Computed values

At the HSE06 level, CaNiAgSi2 (I-4m2) shows a volume per atom of 17 A^3/atom. According to PET-OMat-S (machine-learned potential), AlN4Sc2Y (Cmmm) ((010) plane strained biaxially by +2.4%) has a volume per atom of 12 A^3/atom. At the N12 level, Ca2Co2CSi (C2/m) shows a volume per atom of 16 A^3/atom. According to r2SCAN, HfTiAsP (P63mc) has a volume per atom of 18 A^3/atom. According to AM05, NiSbTe (Pmn21) has a volume per atom of 21 A^3/atom. At the r²SCAN+SOC level, Mo2N4RuTi (P-3m1) shows a volume per atom of 10 A^3/atom. According to AM05, Pd4W (R-3m) has a volume per atom of 15 A^3/atom. According to r2SCAN, Be2CdS2Se (Imm2) (uniaxially strained by -0.8% along [100]) has a volume per atom of 18 A^3/atom. According to SOGGA, Ga2InN2As (P3m1) has a volume per atom of 16 A^3/atom. According to PBEsol, SrH2PbO2BrCl (Cm) (+1% uniaxial strain along [100]) has a volume per atom of 18 A^3/atom. At the r2SCAN level, Pb2S2SnTe (P-3m1) shows a volume per atom of 28 A^3/atom. At the r2SCAN level, Ba2O6TaTl (Fm-3m) (uniaxially strained by +1.6% along [001]) shows a volume per atom of 15 A^3/atom. According to r2SCAN, C2NNb6 (P312) has a volume per atom of 14 A^3/atom. At the vdW-DF2 level, GeMoSi3V (Cm) ((100) plane strained biaxially by +3%) shows a volume per atom of 15 A^3/atom. According to MS1, MgSe2Zn (Pmn21) (remark: doubtful: it relaxed to a cell whose proportions differ from the given one's by over 8%) has a volume per atom of 26 A^3/atom. According to LAK, Be3ZnSe4 (P-43m) (at 5 GPa) has a volume per atom of 18 A^3/atom. At the HSE06 level, Ag3Mg2Sc (P4/mmm) shows a volume per atom of 19 A^3/atom. At the PET-OMAD-S (machine-learned potential) level, CaPdTe (I41md) shows a volume per atom of 25 A^3/atom. At the SevenNet-0 (machine-learned potential) level, ZnNiSb2 (P-3m1) shows a volume per atom of 20 A^3/atom. At the HSE06 level, Mg3HgTe4 (P-43m) shows a volume per atom of 34 A^3/atom. According to r2SCAN, Cs2NaSeTaTe3 (Cm) has a volume per atom of 41 A^3/atom. According to rVV10, aluminum monoselenide (R-3m) has a volume per atom of 26 A^3/atom. According to vdW-DF-C09, AuCa2Zn3 (R-3m) has a volume per atom of 19 A^3/atom. At the HSE06 level, Cs2F6HgNa (Fm-3m) (pressure: 4 GPa) shows a volume per atom of 17 A^3/atom.